DFT results

| formula | symmetry | case | experimental value | theory | result |
|---|---|---|---|---|---|
| BaCeN2 | P4/nmm | - | - | BEEF-vdW | density 5.91 g/cm3 |
| Sn3Tl4Ir8Mg3 | No. 123 | - | - | r2SCAN | density 14.51 g/cm3; formation energy with respect to competing phases 123 meV per atom; cohesive energy of the solid 4.60 eV/atom; density of states at the Fermi energy 0.16 per eV per atom |
| AlNi5 | No. 10 | - | - | PBE | density 7.87 g/cm3; formation energy with respect to competing phases 74 meV per atom; cohesive energy of the solid 4.75 eV/atom; density of states at the Fermi energy 1.36 per eV per atom |
| Sn3NbTi4 | No. 162 | - | - | r2SCAN | density 6.89 g/cm3; formation energy with respect to competing phases 35 meV per atom; cohesive energy of the solid 4.71 eV/atom; density of states at the Fermi energy 0.73 per eV per atom |
| Na3BO3 | No. 14 | - | - | r2SCAN+rVV10 | density 2.72 g/cm3; formation energy with respect to competing phases 21 meV per atom; cohesive energy of the solid 4.75 eV/atom |
| ZnBa | No. 166 | - | - | optB86b-vdW | density 4.48 g/cm3; density of states at the Fermi energy 0.61 per eV per atom |
| Fe2PrP2 | No. 139 | - | - | r2SCAN | density 6.34 g/cm3; formation energy with respect to competing phases 28 meV per atom; density of states at the Fermi energy 0.37 per eV per atom |
| AlLaI | No. 166 | - | - | r2SCAN | density 4.65 g/cm3; formation energy with respect to competing phases -28 meV per atom; cohesive energy of the solid 4.08 eV/atom; density of states at the Fermi energy 0.39 per eV per atom |
| Cd2IrReB2 | No. 164 | - | - | r2SCAN+rVV10 | density 12.53 g/cm3; cohesive energy of the solid 5.34 eV/atom; density of states at the Fermi energy 0.31 per eV per atom |
| Ag11Sb | No. 63 | - | - | r2SCAN | density 10.05 g/cm3; formation energy with respect to competing phases 23 meV per atom; cohesive energy of the solid 2.82 eV/atom; density of states at the Fermi energy 0.32 per eV per atom |
| ScNaSe2 | No. 166 | - | - | r2SCAN | density 4.08 g/cm3; formation energy with respect to competing phases -137 meV per atom; cohesive energy of the solid 4.38 eV/atom |
| Mo6Zr2Lu | No. 164 | - | - | PBE | density 9.25 g/cm3; formation energy with respect to competing phases 15 meV per atom; cohesive energy of the solid 6.12 eV/atom; density of states at the Fermi energy 0.71 per eV per atom |
| Ta5B12H | No. 1 | no spin | - | r2SCAN | density 10.67 g/cm3; cohesive energy of the solid 7.06 eV/atom; density of states at the Fermi energy 0.159 per eV per atom |
| BaNH | No. 63 | - | - | r2SCAN+rVV10 | density 4.73 g/cm3; formation energy with respect to competing phases -85 meV per atom; cohesive energy of the solid 3.91 eV/atom |
| CdNa2SiO4 | No. 7 | - | - | r2SCAN | density 3.79 g/cm3; formation energy with respect to competing phases 6 meV per atom; cohesive energy of the solid 4.63 eV/atom |
| PtTeIBr | P21/m | - | - | optB86b-vdW | density 7.95 g/cm3; formation energy with respect to competing phases -22 meV per atom; density of states at the Fermi energy 0.02 per eV per atom |
| Rh4Gd3As4 | No. 47 | - | - | r2SCAN | density 9.44 g/cm3; formation energy with respect to competing phases 44 meV per atom; cohesive energy of the solid 5.23 eV/atom; density of states at the Fermi energy 0.27 per eV per atom |
| Cd3TeO6 | No. 14 | - | - | r2SCAN | density 7.42 g/cm3; formation energy with respect to competing phases 10 meV per atom; cohesive energy of the solid 3.56 eV/atom |
| Pt2PdCs2O4 | No. 12 | - | - | r2SCAN+rVV10 | density 7.55 g/cm3; formation energy with respect to competing phases 106 meV per atom; cohesive energy of the solid 4.19 eV/atom |
| VMoOsRh | P2/m | - | - | r2SCAN | density 12.95 g/cm3; formation energy with respect to competing phases 117 meV per atom; cohesive energy of the solid 6.14 eV/atom; density of states at the Fermi energy 0.84 per eV per atom |
| Sc2Co3Si5 | C2/c | - | - | r2SCAN | density 4.99 g/cm3; formation energy with respect to competing phases -20 meV per atom; cohesive energy of the solid 5.24 eV/atom; density of states at the Fermi energy 0.28 per eV per atom |
| ordered NdPSe0.5S0.5 | No. 2 | - | - | r2SCAN | density 5.57 g/cm3; formation energy with respect to competing phases 13 meV per atom |
| ZrInAgS4 | No. 74 | - | - | PBEsol | density 4.77 g/cm3 |
| Mg2LiF5 | No. 31 | - | - | r2SCAN | density 2.95 g/cm3; formation energy with respect to competing phases 20 meV per atom; cohesive energy of the solid 4.82 eV/atom |
| SrCrO4 | P21/m | - | SrCrO4 (monoclinic, P21/c): density = 3.895 g/cm³ (288 K) | r2SCAN+rVV10 | density 3.95 g/cm3; formation energy with respect to competing phases 52 meV per atom; cohesive energy of the solid 5.39 eV/atom |
| Ce2Ni7RhP | Amm2 | - | - | r2SCAN | density 8.79 g/cm3; formation energy with respect to competing phases 13 meV per atom; cohesive energy of the solid 5.03 eV/atom; density of states at the Fermi energy 0.68 per eV per atom |
| NbMgN2 | No. 141 | - | - | r2SCAN | density 5.89 g/cm3; cohesive energy of the solid 5.68 eV/atom; density of states at the Fermi energy 0.22 per eV per atom |
| Au2MgSm | No. 225 | - | - | r2SCAN | density 11.09 g/cm3; density of states at the Fermi energy 0.61 per eV per atom |
| Th3La2N5 | No. 139 | - | - | r2SCAN+rVV10 | density 9.86 g/cm3; formation energy with respect to competing phases 33 meV per atom; cohesive energy of the solid 6.91 eV/atom; density of states at the Fermi energy 0.31 per eV per atom |
| La3Rh2Cu2Zn4 | Immm | - | - | r2SCAN | density 7.85 g/cm3; formation energy with respect to competing phases 52 meV per atom; cohesive energy of the solid 3.77 eV/atom; density of states at the Fermi energy 0.52 per eV per atom |
| MoHoSiB2 | No. 11 | - | - | r2SCAN | density 7.94 g/cm3; formation energy with respect to competing phases 43 meV per atom; density of states at the Fermi energy 0.33 per eV per atom |
| GeRuSe | No. 61 | - | - | r2SCAN+rVV10 | density 8.01 g/cm3; cohesive energy of the solid 4.73 eV/atom; density of states at the Fermi energy 0.701 per eV per atom |